Calculated properties

- adsorbed Au monomer on compressively strained Cu(100) (3%, biaxial): transition-state theory on r2SCAN+rVV10 (remark: not checked against measurements) single-path hopping rate in the most favourable direction at 25 °C 1300 s⁻¹, single-path hopping rate in the most favourable direction at 100 °C 92000 s⁻¹, single-path hopping rate in the most favourable direction at 250 °C 1.2e+07 s⁻¹, single-path hopping rate in the most favourable direction at 400 °C 1.7e+08 s⁻¹
- lone Ga ad-atom on Zn(0001): transition-state theory on RPBE with r2SCAN+rVV10's prefactor (remark: the same calculation in r2SCAN+rVV10 missed its lab check on barriers; only a scale, as the barrier is under 3 kT) single-path hopping rate in the most favourable direction at 25 °C 5.8e+11 s⁻¹, single-path hopping rate in the most favourable direction at 100 °C 6.8e+11 s⁻¹, single-path hopping rate in the most favourable direction at 250 °C 8.1e+11 s⁻¹, single-path hopping rate in the most favourable direction at 400 °C 8.9e+11 s⁻¹
- lone vanadium adatom on V(110): transition-state theory on r2SCAN+rVV10 with PBEsol's prefactor (remark: this method missed its lab check on barriers; functionals disagree on its spin; the slab's magnetism may be an artefact) single-path hopping rate in the most favourable direction at 25 °C 2.1e+10 s⁻¹, single-path hopping rate in the most favourable direction at 100 °C 5.5e+10 s⁻¹
- a single Y adatom on Pt(111): transition-state theory on r2SCAN+rVV10 (remark: this method missed its lab check on barriers; the program warned about an electronic state; only a scale, as the barrier is under 3 kT) single-path hopping rate in the most favourable direction at 400 °C 1.6e+11 s⁻¹
- a single Zr adatom on Rh(110): transition-state theory on RPBE with PBEsol's prefactor (remark: the same calculation in r2SCAN+rVV10 missed its lab check on barriers; the adatom is metastable, as it's lower once it enters or rearranges the surface) single-path hopping rate in the most favourable direction at 25 °C 8e+08 s⁻¹, single-path hopping rate in the most favourable direction at 100 °C 3.6e+09 s⁻¹, single-path hopping rate in the most favourable direction at 250 °C 2e+10 s⁻¹, single-path hopping rate in the most favourable direction at 400 °C 5.1e+10 s⁻¹
- lone O ad-atom on Nb(110): transition-state theory on r2SCAN+rVV10 (remark: this method missed its lab check on barriers) single-path hopping rate in the most favourable direction at 25 °C 920 s⁻¹, single-path hopping rate in the most favourable direction at 100 °C 90000 s⁻¹, single-path hopping rate in the most favourable direction at 250 °C 1.6e+07 s⁻¹, single-path hopping rate in the most favourable direction at 400 °C 3e+08 s⁻¹
- a single Y adatom on W(100): transition-state theory on RPBE with r2SCAN+rVV10's prefactor (remark: the same calculation in r2SCAN+rVV10 missed its lab check on barriers) single-path hopping rate in the most favourable direction at 25 °C 3.8 s⁻¹, single-path hopping rate in the most favourable direction at 100 °C 930 s⁻¹, single-path hopping rate in the most favourable direction at 250 °C 500000 s⁻¹, single-path hopping rate in the most favourable direction at 400 °C 1.6e+07 s⁻¹
- lone S ad-atom on Mo(211): transition-state theory on r2SCAN+rVV10 (remark: this method missed its lab check on barriers; the slab's magnetism may be an artefact; the prefactor is assumed, and may be tenfold off) single-path hopping rate in the most favourable direction at 25 °C 2.3e+07 s⁻¹, single-path hopping rate in the most favourable direction at 100 °C 3.6e+08 s⁻¹, single-path hopping rate in the most favourable direction at 250 °C 8.8e+09 s⁻¹, single-path hopping rate in the most favourable direction at 400 °C 5.5e+10 s⁻¹
- adsorbed Au monomer on compressively strained Al(111) (3%, biaxial): transition-state theory on RPBE with r2SCAN+rVV10's prefactor (remark: not checked against measurements) single-path hopping rate in the most favourable direction at 25 °C 1.5e+10 s⁻¹, single-path hopping rate in the most favourable direction at 100 °C 3.7e+10 s⁻¹
- lone Mg ad-atom on Ag(111): transition-state theory on RPBE with r2SCAN+rVV10's prefactor (remark: the same calculation in r2SCAN+rVV10 missed its lab check on barriers; only a scale, as the barrier is under 3 kT) single-path hopping rate in the most favourable direction at 25 °C 5.8e+11 s⁻¹, single-path hopping rate in the most favourable direction at 100 °C 7.4e+11 s⁻¹, single-path hopping rate in the most favourable direction at 250 °C 9.9e+11 s⁻¹, single-path hopping rate in the most favourable direction at 400 °C 1.2e+12 s⁻¹
- a single Pb adatom on Ru(10-10): transition-state theory on r2SCAN+rVV10 with PBEsol's prefactor (remark: this method missed its lab check on barriers; the slab's magnetism may be an artefact) single-path hopping rate in the most favourable direction at 25 °C 1.7e+08 s⁻¹, single-path hopping rate in the most favourable direction at 100 °C 1.1e+09 s⁻¹, single-path hopping rate in the most favourable direction at 250 °C 9.1e+09 s⁻¹, single-path hopping rate in the most favourable direction at 400 °C 2.9e+10 s⁻¹
- single Pd adatom on bare CoSi2(111), ending in a Si-Co-Si trilayer: transition-state theory on rev-vdW-DF2 with r2SCAN+rVV10's prefactor (remark: the same calculation in r2SCAN+rVV10 missed its lab check on barriers) single-path hopping rate in the most favourable direction at 25 °C 6.2e-05 s⁻¹, single-path hopping rate in the most favourable direction at 100 °C 0.16 s⁻¹, single-path hopping rate in the most favourable direction at 250 °C 1200 s⁻¹, single-path hopping rate in the most favourable direction at 400 °C 170000 s⁻¹